Simulation summary

Compound, Case, Theory, Remark, Result
amorphous In-Zn-O with In:Zn = 1:2, "O atom (bonded to 3 In and 1 Zn; 3.06 Å from the defect) at interstitial H (charge +1; as a hydroxyl; nearest metals Zn at 2.4 Å, Zn at 2.5 Å, Zn at 2.6 Å, Zn at 2.7 Å and In at 2.7 Å)", HSE06 on r²SCAN geometries, such values missed their lab check; a learned potential made the glass, quadrupole coupling C_Q of ¹⁷O -1.29 MHz
amorphous Ga-Zn-O with Ga:Zn = 2:1, "O atom (neighbours Ga at 1.86 Å (which has 4 O), Ga at 1.89 Å (4 O), Ga at 1.95 Å (3 O); 3.18 Å from the defect) at an O vacancy (charge 0; the missing O was bonded to 2 Ga and 1 Zn; nearest metals Zn at 1.6 Å, Ga at 1.7 Å, Ga at 2.4 Å, Ga at 3.1 Å and Ga at 3.2 Å)", LAK on r²SCAN geometries, such values missed their lab check; a learned potential made the glass, quadrupole coupling C_Q of ¹⁷O 4.76 MHz; field-gradient asymmetry η 0.28
amorphous In-Zn-O with In:Zn = 5:1, "O atom (bonded to 3 In at 2.00 to 2.12 Å), defect-free, quenched sample 4", HSE06 on r²SCAN geometries, such values missed their lab check; a learned potential made the glass, quadrupole coupling C_Q of ¹⁷O 4.50 MHz
amorphous In-Zn-O with In:Zn = 2:1, "O atom (bonded to 4 In; 3.60 Å from the defect) at an O vacancy holding two H (charge +2; as one H on metal and a hydroxyl; the missing O was bonded to 4 In; nearest metals In at 1.9 Å, In at 2.4 Å, In at 2.5 Å, In at 2.9 Å and Zn at 3.5 Å)", DFT (r2SCAN), such values missed their lab check; a learned potential made the glass, quadrupole coupling C_Q of ¹⁷O -1.64 MHz; field-gradient asymmetry η 0.48
"In-Ga-Zn oxide (amorphous, 10:1:1 metal atomic ratio)", "O atom (bonded to 3 In and 1 Ga; 2.62 Å from the defect) at an O vacancy holding two H (charge 0; as two H on metals; the missing O was bonded to 3 In and 1 Ga; nearest metals Ga at 1.8 Å, In at 2.3 Å, In at 2.4 Å, In at 2.5 Å and In at 3.6 Å)", LAK on r²SCAN geometries, such values missed their lab check; a learned potential made the glass; includes a lasting rearrangement of the glass, quadrupole coupling C_Q of ¹⁷O -1.41 MHz
"In-Ga-Zn oxide (amorphous, 2:3:1 metal atomic ratio)", "O atom (bonded to 2 In, 1 Ga and 1 Zn; 3.42 Å from the defect) at an O vacancy (charge 0; the missing O was bonded to 2 In and 1 Ga; nearest metals Ga at 1.5 Å, In at 2.4 Å, In at 2.5 Å, Zn at 2.9 Å and Ga at 2.9 Å)", DFT (r2SCAN), such values missed their lab check; a learned potential made the glass, quadrupole coupling C_Q of ¹⁷O -3.04 MHz; field-gradient asymmetry η 0.39
amorphous In-Ga oxide (In:Ga = 1:1), "O atom (bonded to 3 In; 2.50 Å from the defect) at an O vacancy holding one H (charge -1; as H on metal; the missing O was bonded to 3 In and 1 Ga; nearest metals Ga at 1.7 Å, In at 2.0 Å, In at 2.4 Å, In at 2.7 Å and In at 2.9 Å)", DFT (r2SCAN), "such values missed their lab check; a learned potential made the glass; the structure isn't a minimum in HSE06; it may ionize in a larger cell; metals trap two of the electrons, and in HSE06 such forms are almost never as stable as charge +1", quadrupole coupling C_Q of ¹⁷O 5.42 MHz; field-gradient asymmetry η 0.41
glassy Ga2O3, "O atom (bonded to 3 Ga at 1.89 to 1.99 Å), defect-free, quenched sample 7", HSE06 on r²SCAN geometries, such values missed their lab check; a learned potential made the glass, quadrupole coupling C_Q of ¹⁷O 2.38 MHz